Calculated properties

Q: What does PBEsol ΔSCF on HSE06 geometries give for the mean line of the regular O atoms inside the amorphous SiO2 in a stack of monoclinic HfO$_{2}$(001)/amorphous SiO$_{2}$ stack (remark: one small model of the interface; includes this model's interface dipole)?
A: The O 1s core-electron binding energy (CEBE) minus its mean inside the monoclinic HfO$_{2}$ is 1.80 eV.

In the lab, ScBi (Fm-3m) shows a = 5.95 Å (NaCl type).
Q: What does r²SCAN give for rock-salt scandium bismuthide in Fm$\bar{3}$m (remark: without dispersion, so weakly bound layers or chains may lie too far apart)?
A: The lattice parameter along the a axis is 6.011 Å.

Task: estimate the scalar-relativistic r2SCAN result for a pair of neutral Li and B atoms in vacuum (lowest electronic state found, classical scattering by the repulsive part of the potential, B striking Li at rest, by laboratory energy) (remark: not checked against measurements).
Answer: S$_{n}$ at 256 eV 88.4 eV Å², S$_{n}$ at 767 eV 110 eV Å², S$_{n}$ at 2558 eV 105 eV Å² and S$_{n}$ at 7673 eV 76.2 eV Å²

Task: estimate the HSE06-D3//r2SCAN+rVV10 result for SF$_{4}$ adsorbed on the amorphous Al$_{2}$O$_{3}$ surface carrying 7.2 OH per square nanometre (coverage 0.90 per nm², intact) (remark: not checked against measurements; partly dissociated, with a bond stretched by over 18%; one small patch, and a learned potential made the glass; the surface is metastable, as it has a lower form; at best metastable, as a reacted form is lower in r2SCAN+rVV10).
Answer: adsorption energy (negative if bound) -0.68 eV